First-principles data

| crystal | symmetry | case | method | remark | threshold displacement energy (for any lasting damage) [eV] | threshold displacement energy (for a Frenkel pair, not necessarily of the struck atom) [eV] |
|---|---|---|---|---|---|---|
| gallium nitride (GaN) | P6₃mc | recoil event initiated on the nitrogen sublattice, wurtzite structure, bonded to 4 Ga, 192-atom cell at 0 K, kicked about 3° off [000-1], 3° from pointing at a bonded neighbour, on a line that passes 0.1 Å from the Ga atom 1.9 Å ahead | r2SCAN molecular dynamics | not checked against measurements; the pseudopotentials are a few % off in the closest collision | 70.8 | 70.8 |
| gallium phosphide (GaP) | F4̄3m | recoil event initiated on the phosphorus sublattice, bonded to 4 Ga, 144-atom cell at 0 K, kicked about 3° off [110], 33° from pointing at a bonded neighbour, on a line that passes 0.2 Å from the P atom 3.9 Å ahead | r2SCAN molecular dynamics | not checked against measurements | 15.0 | 18.0 |